Simulation summary

[SCAN0] ordered PdGeSe0.25S0.75 [No. 1] (remark: doubtful: it includes the strain energy of another functional's geometry): energy of mixing from PdGeS and PdGeSe in the Pca21 structure = 7.434 meV/atom
[HSE06] ordered PdGeSe0.5S0.5 [No. 4] (remark: doubtful: it includes the strain energy of another functional's geometry): energy of mixing from PdGeS and PdGeSe in the Pca21 structure = 9.285 meV/atom